r2SCAN meta-GGA gives Cs2KPa2O7 (I4/mmm) a plasma frequency of 1.43 eV, a rms Fermi velocity of 1.82 ×10⁵ m/s, a resistivity times mean free path of 49.9 ×10⁻¹⁶ Ω m², a lowest plasma frequency of 0.62 eV, a highest plasma frequency of 1.69 eV and a resistivity times mean free path along best axis of 36.5 ×10⁻¹⁶ Ω m².
r2SCAN+U+rVV10 gives monoclinic PbMoCl6 (C2/c, #15) a largest spin moment within a sphere of 1.43 μB, a mean spin splitting in the top 1 eV of filled states of 0.042 eV, a mean spin splitting in the bottom 1 eV of empty states of 0.023 eV and a best other order less best altermagnet of 0.5 meV per magnetic atom.